Calculated properties

Sn3GaBa2 (Pmm2, orthorhombic) | r2SCAN | free-carrier plasma energy without interband screening: 3.90 eV | minimum principal-axis bare plasma energy ħω_p,min: 2.44 eV | position of the lowest plasmon resonance: 10.43 eV | solar absorptance at zero transmittance: 50 % | visible light transmission (VLT) through a 10 nm film: 33 % | width of the hyperbolic frequency range: 0.00 eV